Calculated properties

A Si atom (bonded to 2 H and 2 Cl, and to N of the surface) of intact adsorbed SiH2Cl2 on Si(100)-(2×1) with every dimer capped by one NH2 and one H, the NH2 groups aligned on one side of the row (adsorbed at an areal density of 0.85/nm²) was studied in HSE06 ΔSCF on r²SCAN+rVV10 geometries (remark: its lab check passed, but had no case like this; at best metastable, as a reacted form is lower), where its core-level Si 2p3/2 binding energy (from the vacuum level of the adsorbate-free surface, calibrated to one measured line) equals 106.09 eV and its core-level Si 2p3/2 binding-energy shift (relative to the substrate's own line) equals 2.74 eV.
Within PBEsol ΔSCF on r²SCAN+rVV10 geometries, a surface Si atom (bonded to 3 N, and to O of the adsorbate; 0.2 Å below the adsorbate-free surface's top heavy atom; one of 2 alike) beside reacted acetylacetone (enol) (split into C5H7O2 (on N and Si) and H (on N)) on bare β-Si3N4(0001) (coverage 0.67 per nm²) (remark: its lab check passed, but had no case like this; the surface is metastable, as it has a lower form; other products may be lower) is found to have a core-level Si 2p3/2 binding energy (from the vacuum level of the adsorbate-free surface, calibrated to one measured line) of 107.39 eV and a core-level Si 2p3/2 binding-energy shift (relative to the substrate's own line) of 0.67 eV.
Within RPBE ΔSCF on r²SCAN+rVV10 geometries, a surface Si atom (bonded to H, 4 Ni and Si, and to Al of the adsorbate; 0.1 Å below the adsorbate-free surface's top heavy atom) beside intact adsorbed AlH3(NMe3) on clean NiSi(010) surface (indexed in Pnma with b as the shortest axis) (adsorbed at an areal density of 0.89/nm²) (remark: its lab check passed, but had no case like this; the thin slab distorts; the surface is metastable, as it has a lower form; at best metastable, as a reacted form is lower) is found to have a core-level Si 2p3/2 binding energy (from the Fermi level, calibrated to one measured line) of 99.81 eV and a core-level Si 2p3/2 binding-energy shift (relative to the substrate's own line) of 0.13 eV.
A Si atom (in C3H9Si; bonded to 3 C, and to Si of the surface) of reacted SiMe3Cl (split into C3H9Si (on Si and Ti) and Cl (on Ti)) on bare C54-phase TiSi2(001) (adsorbed at an areal density of 0.64/nm²) was studied in r²SCAN ΔSCF on r²SCAN+rVV10 geometries (remark: its lab check passed, but had no case like this; the thin slab distorts; the surface is metastable, as it has a lower form; other products may be lower), where its core-level Si 2p3/2 binding energy (from the Fermi level, calibrated to one measured line) equals 100.08 eV, its core-level Si 2p3/2 binding-energy shift (relative to the substrate's own line) equals 1.10 eV, its initial-state part of the Si 2p3/2 shift (relative to the substrate's own line) equals 0.14 eV and its final-state (screening) part of the Si 2p3/2 shift (relative to the substrate's own line) equals 0.96 eV.
Within r²SCAN ΔSCF on r²SCAN+rVV10 geometries, a Si atom (in Cl3H2HfO3Si; bonded to O and 3 Cl) of the adsorbed product of the step Hf-O-H* + SiCl4 → Hf-O-SiCl3* + HCl (earlier: HfCl4 binds at O-H and loses Cl as HCl, then H2O replaces the grafted group's Cl with OH, releasing HCl (three times)) on low-cristobalite SiO2 (101) facet terminated by single silanols at 4.9/nm² (adsorbed at an areal density of 0.61/nm²) (remark: its lab check passed, but had no case like this; the product may have lower forms) is found to have a core-level Si 2p3/2 binding energy (from the vacuum level of the adsorbate-free surface, calibrated to one measured line) of 108.92 eV, a core-level Si 2p3/2 binding-energy shift (relative to the substrate's own line) of 0.28 eV, an initial-state part of the Si 2p3/2 shift (relative to the substrate's own line) of 0.72 eV and a final-state (screening) part of the Si 2p3/2 shift (relative to the substrate's own line) of -0.44 eV.
A surface Si atom (bonded to Si and 2 Ge, and to O of the adsorbate; level with the adsorbate-free surface's top heavy atom) beside reacted benzaldehyde (turned into C7H7O (with H from the slab, on Si)) on Si0.5Ge0.5(100)-(2×1) with the dangling bond of every dimer atom saturated by one H (adsorbed at an areal density of 0.82/nm²) was studied in PBEsol ΔSCF on r²SCAN+rVV10 geometries (remark: its lab check passed, but had no case like this; one random arrangement of the alloy; other products may be lower), where its core-level Si 2p3/2 binding energy (from the vacuum level of the adsorbate-free surface, calibrated to one measured line) equals 104.83 eV and its core-level Si 2p3/2 binding-energy shift (relative to the substrate's own line) equals 0.75 eV.
Within r²SCAN ΔSCF on r²SCAN+rVV10 geometries, a surface Si atom (bonded to 3 Co and 2 Si, and to Cl and Mo of the adsorbate; 0.1 Å above the adsorbate-free surface's top heavy atom) beside reacted MoCl5 (split into Cl3Mo (on Co and Si), Cl (on Co and Si) and Cl (on Si)) on clean Si-Co-Si trilayer-terminated CoSi2(111) (adsorbed at an areal density of 0.91/nm²) (remark: its lab check passed, but had no case like this; other products may be lower) is found to have a core-level Si 2p3/2 binding energy (from the Fermi level, calibrated to one measured line) of 99.69 eV, a core-level Si 2p3/2 binding-energy shift (relative to the substrate's own line) of 0.30 eV, an initial-state part of the Si 2p3/2 shift (relative to the substrate's own line) of 0.23 eV and a final-state (screening) part of the Si 2p3/2 shift (relative to the substrate's own line) of 0.07 eV.
A Si atom (in C3H9Si; bonded to 3 C, and to N of the surface) of the adsorbed product of the step SiMe3(NMe2) → SiMe3* + NMe2* on bare GaN (10-10) substrate (adsorbed at an areal density of 1.01/nm²) was studied in r²SCAN ΔSCF on r²SCAN+rVV10 geometries (remark: its lab check passed, but had no case like this; the product may have lower forms), where its core-level Si 2p3/2 binding energy (from the vacuum level of the adsorbate-free surface, calibrated to one measured line) equals 105.48 eV.
Within RPBE ΔSCF on r²SCAN+rVV10 geometries, a Si atom (in C3H9Si; bonded to 3 C, and to N of the surface) of reacted SiMe3Cl (split into C3H9Si (on N and Ti) and Cl (on Ti)) on bare TiN (100) substrate (adsorbed at an areal density of 0.86/nm²) (remark: its lab check passed, but had no case like this; other products may be lower) is found to have a core-level Si 2p3/2 binding energy (from the Fermi level, calibrated to one measured line) of 101.51 eV.
Within PBEsol ΔSCF on r²SCAN+rVV10 geometries, a surface Si atom (bonded to O and 3 C; 1.6 Å below the surface's top heavy atom; one of 12 alike) of 4H-SiC(0001) with a monolayer of OH (one on each top Si site) (remark: an idealized termination) is found to have a core-level Si 2p3/2 binding energy (from the vacuum level, calibrated to one measured line) of 105.62 eV and a core-level Si 2p3/2 binding-energy shift (relative to the substrate's own line) of 0.32 eV.